Task: estimate the TASK result for defect complex of an oxygen vacancy and an added nitrogen atom near the a-SiO₂/a-InGaZnO₄ heterointerface (model 2) (2.3 Å into the amorphous InGaZnO4 from interface 1) (remark: one site in one model; a metastable level in HSE06; includes a wider rearrangement of the stack; the same calculation in HSE06 missed its lab check).
Answer: E(+1/0) − EV, with EV of amorphous InGaZnO₄ 1.27 eV